intermetallic Zr6NiSn2 [No. 189] / r2SCAN / bulk modulus B0: 116 GPa
C14 HfAl2 [P63/mmc] / r2SCAN / bulk modulus B0: 128 GPa
LiVO3 (lithium vanadium oxide) [No. 62] / r²SCAN+rVV10 / bulk modulus B0: 62 GPa
CdFeO3 [R-3] / r2SCAN / bulk modulus B0: 162 GPa
TlAl2SbO6 [P-3] / r²SCAN+rVV10 / bulk modulus B0: 55 GPa
intermetallic GdGaAl [No. 44] / r2SCAN / bulk modulus B0: 78 GPa
Cs2LiScBr6 (cesium lithium scandium bromide) [No. 225] / r²SCAN+rVV10 / bulk modulus B0: 24 GPa
EuRh2P2 (europium rhodium phosphide) [No. 139] / r2SCAN / bulk modulus B0: 88 GPa
wurtz-stannite Ag2HgGeS4 / r²SCAN+rVV10 / bulk modulus B0: 62 GPa
Na3Ni11Co3O28 [P1] / r²SCAN+rVV10 / bulk modulus B0: 92 GPa
Y2O2Se [P-3m1] / r2SCAN / bulk modulus B0: 118 GPa
Y3V2N6 (yttrium vanadium nitride) [No. 139] / PBE / bulk modulus B0: 178 GPa
Ho3Ta2B10 [C2/m] / PBE / bulk modulus B0: 220 GPa
V2Ru2C (vanadium ruthenium carbide) [No. 194] / r2SCAN / bulk modulus B0: 271 GPa
Li6NH3 [No. 15] / PBE / bulk modulus B0: 20 GPa
KIrPtSb2 (potassium iridium platinum antimonide) [No. 129] / r2SCAN / bulk modulus B0: 36 GPa
ordered NiSn0.5Ge0.5 [No. 31] / r2SCAN / bulk modulus B0: 130 GPa
CdTlAs (cadmium thallium arsenide) [No. 62] / r²SCAN+rVV10 / bulk modulus B0: 50 GPa
LuCdAl [Imma] / r2SCAN / bulk modulus B0: 80 GPa
Ti2TcZn [Fm-3m] / r2SCAN / bulk modulus B0: 169 GPa
Li4WO5 (lithium tungsten oxide) [No. 2] / r2SCAN / bulk modulus B0: 94 GPa
Cs2SrTa2O7 (cesium strontium tantalum oxide) [No. 139] / r²SCAN+rVV10 / bulk modulus B0: 86 GPa
EuBe2As2 [P-3m1] / r2SCAN / bulk modulus B0: 72 GPa
Eu2LuBe2Si4 [Amm2] / r2SCAN / bulk modulus B0: 81 GPa
beta-SeO2 [No. 26] / r²SCAN+rVV10 / bulk modulus B0: 31 GPa
Ta3Mo2C4 (tantalum molybdenum carbide) [No. 166] / r2SCAN / bulk modulus B0: 314 GPa
CmTa4C5 [C2/m] / r2SCAN / bulk modulus B0: 260 GPa
K3Ta3O6(BO3)2 [No. 189] / r2SCAN / bulk modulus B0: 166 GPa
intermetallic PtTl2 [No. 140] / r2SCAN / bulk modulus B0: 66 GPa
NpON [P4/nmm] / r2SCAN / bulk modulus B0: 216 GPa
GdIrSi3 [I4mm] / r2SCAN / bulk modulus B0: 137 GPa
KY(CO3)2 [No. 148] / r²SCAN+rVV10 / bulk modulus B0: 49 GPa